Relaxed structures from a DFT study of these cases:
- the Ti-N pair (Ti on Rh's site and interstitial N) in Rh (Fm-3m); 108-site supercell
- Ti on Rh's site in Rh (Fm-3m); 108-site supercell
- interstitial N in Rh (Fm-3m); 108-site supercell

They can include metastable forms, forms that only their symmetry keeps from distorting, and reference structures, such as a clean host or a free molecule. Many lattices were held, and may come from another functional. Learned potentials proposed many of the starting structures, and made any amorphous part.

A supercell with Ti in place of Rh and interstitial N (1 N, 107 Rh and 1 Ti atoms), relaxed in r2SCAN:
109
Lattice="0 -11.4155 0 -11.4155 0 0 0 0 -11.4155" pbc="T T T"
Ti 0 -9.642 -9.513
Rh -7.606 -9.53 -9.513
Rh -3.809 -9.53 -9.513
Rh -9.405 -7.615 -9.513
Rh -5.708 -7.615 -9.513
Rh -2.011 -7.615 -9.513
N 0 -7.613 -9.513
Rh -7.589 -5.683 -9.513
Rh -3.826 -5.683 -9.513
Rh 0 -5.62 -9.513
Rh -9.505 -3.792 -9.513
Rh -5.708 -3.804 -9.513
Rh -1.911 -3.792 -9.513
Rh -7.589 -1.923 -9.513
Rh -3.827 -1.923 -9.513
Rh 0 -1.893 -9.513
Rh -9.511 -0.001 -9.513
Rh -5.708 -0.001 -9.513
Rh -1.904 -0.001 -9.513
Rh -9.504 -9.536 -7.602
Rh -5.708 -9.521 -7.606
Rh -1.911 -9.536 -7.602
Rh -7.605 -7.614 -7.599
Rh -3.811 -7.614 -7.599
Rh -9.484 -5.679 -7.582
Rh -5.708 -5.709 -7.605
Rh -1.931 -5.679 -7.582
Rh -7.603 -3.8 -7.606
Rh -3.812 -3.8 -7.606
Rh 0 -3.792 -7.602
Rh -9.507 -1.901 -7.605
Rh -5.708 -1.902 -7.606
Rh -1.908 -1.901 -7.605
Rh -7.608 -0.004 -7.609
Rh -3.807 -0.004 -7.609
Rh 0 -0.001 -7.609
Rh 0 -7.615 -7.502
Rh -7.584 -9.517 -5.681
Rh -3.831 -9.517 -5.681
Rh 0 -9.53 -5.704
Rh -9.502 -7.614 -5.702
Rh -5.708 -7.608 -5.715
Rh -1.914 -7.614 -5.702
Rh -7.603 -5.707 -5.701
Rh -3.812 -5.707 -5.701
Rh 0 -5.683 -5.686
Rh -9.508 -3.8 -5.7
Rh -5.708 -3.804 -5.703
Rh -1.907 -3.8 -5.7
Rh -7.611 -1.902 -5.709
Rh -3.804 -1.902 -5.709
Rh 0 -1.923 -5.686
Rh -9.511 -0.004 -5.706
Rh -5.708 -0.01 -5.706
Rh -1.904 -0.004 -5.706
Rh -9.509 -9.521 -3.805
Rh -5.708 -9.514 -3.805
Rh -1.907 -9.521 -3.805
Rh -7.617 -7.608 -3.805
Rh -3.798 -7.608 -3.805
Rh 0 -7.615 -3.805
Rh -9.507 -5.709 -3.805
Rh -5.708 -5.711 -3.805
Rh -1.908 -5.709 -3.805
Rh -7.605 -3.804 -3.805
Rh -3.81 -3.804 -3.805
Rh 0 -3.804 -3.805
Rh -9.509 -1.902 -3.805
Rh -5.708 -1.904 -3.805
Rh -1.907 -1.902 -3.805
Rh -7.609 -0.01 -3.805
Rh -3.806 -0.01 -3.805
Rh 0 -0.001 -3.805
Rh -7.584 -9.517 -1.929
Rh -3.831 -9.517 -1.929
Rh 0 -9.53 -1.907
Rh -9.502 -7.614 -1.908
Rh -5.708 -7.608 -1.896
Rh -1.914 -7.614 -1.908
Rh -7.603 -5.707 -1.91
Rh -3.812 -5.707 -1.91
Rh 0 -5.683 -1.924
Rh -9.508 -3.8 -1.91
Rh -5.708 -3.804 -1.908
Rh -1.907 -3.8 -1.91
Rh -7.611 -1.902 -1.902
Rh -3.804 -1.902 -1.902
Rh 0 -1.923 -1.924
Rh -9.511 -0.004 -1.904
Rh -5.708 -0.01 -1.904
Rh -1.904 -0.004 -1.904
Rh 0 -7.615 -0.108
Rh -9.504 -9.536 -0.009
Rh -5.708 -9.521 -0.004
Rh -1.911 -9.536 -0.009
Rh -7.605 -7.614 -0.011
Rh -3.811 -7.614 -0.011
Rh -9.484 -5.679 -0.029
Rh -5.708 -5.709 -0.006
Rh -1.931 -5.679 -0.029
Rh -7.603 -3.8 -0.005
Rh -3.812 -3.8 -0.005
Rh 0 -3.792 -0.008
Rh -9.507 -1.901 -0.005
Rh -5.708 -1.902 -0.004
Rh -1.908 -1.901 -0.005
Rh -7.608 -0.004 -0.001
Rh -3.807 -0.004 -0.001
Rh 0 -0.001 -0.002

A supercell with Ti in place of Rh and interstitial N (1 N, 107 Rh and 1 Ti atoms), relaxed in r2SCAN:
109
Lattice="0 -11.4155 0 -11.4155 0 0 0 0 -11.4155" pbc="T T T"
Rh -9.514 -9.509 -11.414
Rh -11.411 -7.612 -11.414
Rh -1.891 -11.404 -9.607
Ti -11.378 -9.475 -9.551
Rh -9.512 -11.407 -9.527
Rh -5.719 -11.413 -9.527
Rh -7.616 -9.507 -9.519
Rh -3.834 -9.479 -9.547
Rh -9.514 -7.612 -9.517
Rh -5.716 -7.604 -9.515
Rh -1.894 -7.609 -9.527
Rh -11.41 -5.714 -9.519
Rh -7.591 -5.689 -9.513
Rh -3.828 -5.69 -9.518
Rh -9.506 -3.814 -9.515
Rh -5.718 -3.815 -9.515
Rh -1.9 -3.816 -9.527
Rh -11.382 -1.931 -9.547
Rh -7.592 -1.926 -9.518
Rh -3.85 -1.948 -9.544
Rh -11.321 -11.404 -7.622
Rh -9.512 -9.499 -7.619
Rh -5.719 -9.499 -7.613
Rh -1.891 -9.419 -7.622
Rh -11.402 -7.609 -7.619
Rh -7.613 -7.61 -7.611
Rh -3.812 -7.605 -7.612
Rh -9.513 -5.71 -7.611
Rh -5.706 -5.71 -7.606
Rh -1.903 -5.71 -7.61
Rh -11.401 -3.816 -7.613
Rh -7.612 -3.803 -7.606
Rh -3.816 -3.813 -7.608
Rh -1.902 -2.009 -7.611
Rh -9.508 -1.909 -7.612
Rh -5.716 -1.913 -7.608
Rh -7.613 0 -7.61
Rh -3.912 0.001 -7.611
N -1.913 -0.01 -7.6
Rh -9.508 -11.414 -5.701
Rh -11.382 -9.479 -5.679
Rh -7.592 -9.507 -5.685
Rh -3.85 -9.482 -5.663
Rh -9.505 -7.603 -5.708
Rh -5.715 -7.598 -5.706
Rh -1.901 -7.605 -5.701
Rh -11.41 -5.69 -5.685
Rh -7.612 -5.71 -5.713
Rh -3.807 -5.709 -5.706
Rh -9.501 -3.812 -5.706
Rh -5.716 -3.813 -5.704
Rh -1.905 -3.813 -5.697
Rh -11.385 -1.948 -5.663
Rh -7.612 -1.904 -5.706
Rh -3.837 -1.934 -5.676
Rh -5.716 -0.002 -5.697
Rh -1.902 0.001 -5.601
Rh -11.401 -11.413 -3.794
Rh -9.506 -9.511 -3.797
Rh -5.718 -9.511 -3.795
Rh -1.9 -9.499 -3.794
Rh -11.413 -7.604 -3.797
Rh -7.611 -7.602 -3.802
Rh -3.806 -7.598 -3.798
Rh -9.505 -5.708 -3.802
Rh -5.711 -5.706 -3.802
Rh -1.907 -5.71 -3.807
Rh -11.413 -3.815 -3.795
Rh -7.609 -3.808 -3.802
Rh -3.809 -3.813 -3.797
Rh -9.501 -1.904 -3.798
Rh -5.716 -1.907 -3.797
Rh -1.905 -1.913 -3.797
Rh -7.612 -0.004 -3.807
Rh -3.816 -0.002 -3.797
Rh -11.41 -9.507 -1.897
Rh -7.591 -9.513 -1.922
Rh -3.828 -9.507 -1.921
Rh -9.509 -7.607 -1.901
Rh -5.711 -7.602 -1.902
Rh -1.902 -7.61 -1.9
Rh -7.613 -5.711 -1.9
Rh -3.8 -5.71 -1.901
Rh 0 -5.689 -1.922
Rh -9.505 -3.808 -1.902
Rh -5.711 -3.808 -1.904
Rh -1.907 -3.803 -1.9
Rh -11.41 -1.926 -1.921
Rh -7.612 -1.898 -1.901
Rh -3.807 -1.904 -1.901
Rh -9.513 0.001 -1.9
Rh -5.706 -0.004 -1.9
Rh -1.903 0 -1.9
Rh -11.402 -11.407 -0.001
Rh -3.812 -11.414 -0.005
Rh -5.716 -9.511 -0.007
Rh -1.894 -9.499 -0.001
Rh -7.612 -7.607 -0.004
Rh -3.805 -7.603 -0.008
Rh -9.509 -5.71 -0.004
Rh -5.711 -5.708 -0.008
Rh -1.902 -5.71 0
Rh -11.413 -3.814 -0.007
Rh -7.611 -3.808 -0.008
Rh -3.806 -3.812 -0.012
Rh -9.505 -1.902 -0.008
Rh -5.715 -1.904 -0.012
Rh -1.901 -1.909 -0.005
Rh -7.613 0.001 0

A supercell with Ti in place of Rh and interstitial N (1 N, 107 Rh and 1 Ti atoms), relaxed in r2SCAN:
109
Lattice="0 -11.4155 0 -11.4155 0 0 0 0 -11.4155" pbc="T T T"
Rh -9.493 -9.54 -11.373
Rh -5.708 -9.518 -11.409
Rh -1.923 -9.54 -11.373
Rh -7.607 -7.611 -11.402
Rh -3.809 -7.611 -11.402
Rh -9.482 -5.678 -11.384
Rh -5.708 -5.705 -11.414
Rh -1.934 -5.678 -11.384
Rh 0 -3.796 -11.401
Rh -9.507 -1.902 -11.41
Rh -1.909 -1.902 -11.41
Rh 0 -0.007 -11.394
Rh 0 -7.602 -11.299
Rh -7.609 -9.516 -9.505
Rh -3.806 -9.516 -9.505
Ti 0 -9.527 -9.517
Rh -9.512 -7.62 -9.504
Rh -5.708 -7.612 -9.514
Rh -1.903 -7.62 -9.504
Rh -7.585 -5.689 -9.505
Rh -3.83 -5.689 -9.505
Rh 0 -5.699 -9.499
Rh -9.512 -3.798 -9.504
Rh -5.708 -3.803 -9.51
Rh -1.903 -3.798 -9.504
Rh -7.588 -1.921 -9.509
Rh -3.828 -1.921 -9.509
Rh 0 -1.897 -9.513
Rh -9.516 -0.003 -9.506
Rh -5.708 -0.001 -9.51
Rh -1.9 -0.003 -9.506
Rh 0 -11.41 -7.617
Rh -9.518 -9.518 -7.621
Rh -5.708 -9.511 -7.614
Rh -1.897 -9.518 -7.621
Rh -7.613 -7.61 -7.61
Rh -3.803 -7.61 -7.61
Rh 0 -7.62 -7.617
Rh -9.508 -5.705 -7.61
Rh -5.708 -5.711 -7.604
Rh -1.908 -5.705 -7.61
Rh -7.607 -3.803 -7.606
Rh -3.809 -3.803 -7.606
Rh 0 -3.804 -7.611
Rh -9.513 -1.901 -7.611
Rh -5.708 -1.902 -7.606
Rh -1.903 -1.901 -7.611
Rh -7.609 -0.003 -7.611
Rh -3.806 -0.003 -7.611
Rh -7.584 -9.515 -5.698
Rh -3.832 -9.515 -5.698
Rh 0 -9.527 -5.724
Rh -9.501 -7.612 -5.72
Rh -5.708 -7.605 -5.707
Rh -1.914 -7.612 -5.72
Rh -7.606 -5.708 -5.717
Rh -3.81 -5.708 -5.717
Rh 0 -5.678 -5.699
Rh -9.507 -3.797 -5.715
Rh -5.708 -3.803 -5.707
Rh -1.909 -3.797 -5.715
Rh -7.61 -1.901 -5.713
Rh -3.806 -1.901 -5.713
Rh 0 -1.916 -5.692
Rh -9.509 -0.006 -5.719
Rh -5.708 -0.008 -5.713
Rh -1.906 -0.006 -5.719
Rh 0 -7.612 -3.911
Rh -9.483 -9.546 -3.838
Rh -5.708 -9.519 -3.813
Rh -1.933 -9.546 -3.838
Rh -7.604 -7.606 -3.816
Rh -3.812 -7.606 -3.816
Rh -9.48 -5.678 -3.835
Rh -5.708 -5.701 -3.809
Rh -1.936 -5.678 -3.835
Rh -7.602 -3.798 -3.807
Rh -3.814 -3.798 -3.807
Rh 0 -3.792 -3.822
Rh -9.504 -1.902 -3.81
Rh -5.708 -1.903 -3.804
Rh -1.911 -1.902 -3.81
Rh -7.604 -0.012 -3.808
Rh -3.811 -0.012 -3.808
Rh 0 -0.008 -3.819
Rh 0 -9.619 -1.895
Rh -7.581 -9.524 -1.924
Rh -3.834 -9.524 -1.924
Rh -9.411 -7.614 -1.899
Rh -5.708 -7.606 -1.9
Rh -2.004 -7.614 -1.899
N 0 -7.615 -1.906
Rh -7.604 -5.698 -1.9
Rh -3.811 -5.698 -1.9
Rh 0 -5.597 -1.914
Rh -9.5 -3.797 -1.902
Rh -5.708 -3.806 -1.905
Rh -1.915 -3.797 -1.902
Rh -7.614 -1.901 -1.9
Rh -3.801 -1.901 -1.9
Rh 0 -1.921 -1.922
Rh -9.502 -0.006 -1.899
Rh -5.708 -0.004 -1.902
Rh -1.913 -0.006 -1.899
Rh -7.602 -3.797 -0.001
Rh -3.813 -3.797 -0.001
Rh -5.708 -1.901 -0.006
Rh -7.606 -0.006 0.001
Rh -3.809 -0.006 0.001
